amorphous phase of In-Ga-Zn-O with 1:1:4 cation stoichiometry, Ga atom (bonded to 5 O; 3.62 Å from the defect) at an O vacancy (charge +2; the missing O was bonded to 1 In and 3 Zn; nearest metals Zn at 2.4 Å, Zn at 2.4 Å, Zn at 2.4 Å, In at 2.6 Å and Zn at 3.1 Å) / HSE06 on r2SCAN geometries (remark: such values missed their lab check; a learned potential made the glass; includes a lasting rearrangement of the glass) / ⁷¹Ga quadrupolar coupling constant C_Q: 20.9 MHz
amorphous InGaZnO$_{4}$ with a low mass density of 4.75 g cm⁻³, Ga atom (bonded to 4 O at 1.81 to 1.93 Å), defect-free, quenched sample 4 / HSE06 on r2SCAN geometries (remark: such values missed their lab check; a learned potential made the glass) / ⁷¹Ga quadrupolar coupling constant C_Q: 27.8 MHz
a-Ga$_{2}$O$_{3}$, Ga atom (bonded to 6 O; to 5 O without the defect; 3.68 Å from the defect) at an O vacancy (charge +2; the missing O was bonded to 3 Ga; nearest metals Ga at 1.7 Å, Ga at 2.0 Å, Ga at 2.0 Å, Ga at 3.0 Å and Ga at 3.5 Å) / LAK on r2SCAN geometries (remark: such values missed their lab check; a learned potential made the glass; includes a lasting rearrangement of the glass) / ⁷¹Ga quadrupolar coupling constant C_Q: -24.3 MHz
amorphous phase of In-Ga-Zn-O with 2:3:1 cation stoichiometry, Ga atom (neighbours O at 1.80, 1.85, 1.89 and 1.89 Å; nearest metal Ga at 2.91 Å; 2.92 Å from the defect) at interstitial H (charge +1; as a hydroxyl; nearest metals Ga at 2.6 Å, Zn at 2.6 Å, Ga at 2.6 Å, Ga at 2.9 Å and Ga at 3.3 Å) / r²SCAN (remark: such values missed their lab check; a learned potential made the glass; the sign means little, as η is near 1) / ⁷¹Ga quadrupolar coupling constant C_Q: -13.8 MHz / asymmetry parameter of the nuclear quadrupole interaction: 0.99
amorphous phase of In-Ga-Zn-O with 1:1:2 cation stoichiometry, Ga atom (with a share of the trapped electrons; neighbours O at 1.85, 1.85 and 1.87 Å; nearest metal In at 2.56 Å; 2.82 Å from the defect) at interstitial H (charge -1; as a hydroxyl; nearest metals Ga at 2.5 Å, In at 2.7 Å, Ga at 2.8 Å, In at 3.0 Å and Zn at 3.1 Å) / HSE06 on r2SCAN geometries (remark: such values missed their lab check; a learned potential made the glass; the structure isn't a minimum in HSE06; metals trap two of the electrons, and in HSE06 such forms are almost never as stable as charge +1; includes a lasting rearrangement of the glass) / ⁷¹Ga quadrupolar coupling constant C_Q: -8.4 MHz / asymmetry parameter of the nuclear quadrupole interaction: 0.33
amorphous oxide of In and Ga in the atomic ratio 1:5, Ga atom (bonded to 5 O at 1.90 to 1.98 Å), defect-free, quenched sample 1 / LAK on r2SCAN geometries (remark: such values missed their lab check; a learned potential made the glass) / ⁷¹Ga quadrupolar coupling constant C_Q: 13.7 MHz
amorphous In-Ga-Zn oxide (In:Ga:Zn = 3:1:1), Ga atom (neighbours O at 1.86, 1.90, 1.97 and 2.03 Å; H at 1.67 Å; nearest metal Zn at 2.94 Å; 1.67 Å from the defect) at an O vacancy holding two H (charge +2; as one H on metal and a hydroxyl; the missing O was bonded to 3 In and 1 Ga; nearest metals Ga at 1.7 Å, In at 2.3 Å, In at 2.6 Å, In at 2.9 Å and In at 3.3 Å) / HSE06 on r2SCAN geometries (remark: such values missed their lab check; a learned potential made the glass) / ⁷¹Ga quadrupolar coupling constant C_Q: -8.0 MHz / asymmetry parameter of the nuclear quadrupole interaction: 0.23
amorphous phase of In-Ga-Zn-O with 1:3:6 cation stoichiometry, Ga atom (bonded to 4 O; 2.07 Å from the defect) at an O vacancy (charge +2; the missing O was bonded to 1 Ga and 3 Zn; nearest metals Ga at 2.1 Å, Zn at 2.4 Å, Zn at 2.4 Å, Zn at 2.6 Å and Zn at 2.9 Å) / HSE06 on r2SCAN geometries (remark: such values missed their lab check; a learned potential made the glass; includes a lasting rearrangement of the glass) / ⁷¹Ga quadrupolar coupling constant C_Q: 20.7 MHz
amorphous phase of In-Ga-Zn-O with 2:1:1 cation stoichiometry, Ga atom (bonded to 4 O at 1.80 to 1.89 Å), defect-free, quenched sample 5 / r²SCAN (remark: such values missed their lab check; a learned potential made the glass) / ⁷¹Ga quadrupolar coupling constant C_Q: -11.1 MHz / asymmetry parameter of the nuclear quadrupole interaction: 0.71
amorphous phase of In-Ga-Zn-O with 1:3:2 cation stoichiometry, Ga atom (with a share of the trapped electrons; neighbours O at 1.88, 1.91 and 1.91 Å; nearest metal In at 2.60 Å; 4.47 Å from the defect) at interstitial H (charge -1; as a hydroxyl; nearest metals Zn at 2.4 Å, In at 2.7 Å, Ga at 2.7 Å, Zn at 2.7 Å and In at 2.8 Å) / HSE06 on r2SCAN geometries (remark: such values missed their lab check; a learned potential made the glass; metals trap two of the electrons, and in HSE06 such forms are almost never as stable as charge +1; includes a lasting rearrangement of the glass) / ⁷¹Ga quadrupolar coupling constant C_Q: -13.7 MHz / asymmetry parameter of the nuclear quadrupole interaction: 0.59
amorphous Ga-Zn oxide (Ga:Zn = 5:1), Ga atom (bonded to 5 O at 1.87 to 1.97 Å), defect-free, quenched sample 1 / r2SCAN with semicore states (remark: such values missed their lab check; a learned potential made the glass) / ⁷¹Ga quadrupolar coupling constant C_Q: -7.5 MHz
amorphous phase of In-Ga-Zn-O with 1:2:1 cation stoichiometry, Ga atom (bonded to 5 O at 1.90 to 1.95 Å), defect-free, quenched sample 3 / r²SCAN (remark: such values missed their lab check; a learned potential made the glass) / ⁷¹Ga quadrupolar coupling constant C_Q: 22.7 MHz / asymmetry parameter of the nuclear quadrupole interaction: 0.22
amorphous phase of In-Ga-Zn-O with 2:2:1 cation stoichiometry, Ga atom (bonded to 4 O at 1.83 to 1.88 Å) (the lower in coupling of 2 such), defect-free, quenched sample 1 / LAK on r2SCAN geometries (remark: such values missed their lab check; a learned potential made the glass) / ⁷¹Ga quadrupolar coupling constant C_Q: -18.1 MHz
amorphous oxide of In and Ga in the atomic ratio 3:1, Ga atom (bonded to 5 O; 3.93 Å from the defect) at an O vacancy holding one H (charge -1; as H on metal; the missing O was bonded to 3 In and 1 Ga; nearest metals In at 2.0 Å, Ga at 2.1 Å, In at 2.5 Å, In at 3.3 Å and In at 3.6 Å) / r²SCAN (remark: such values missed their lab check; a learned potential made the glass; it may ionize in a larger cell; metals trap two of the electrons, and in HSE06 such forms are almost never as stable as charge +1; includes a lasting rearrangement of the glass) / ⁷¹Ga quadrupolar coupling constant C_Q: -8.1 MHz / asymmetry parameter of the nuclear quadrupole interaction: 0.70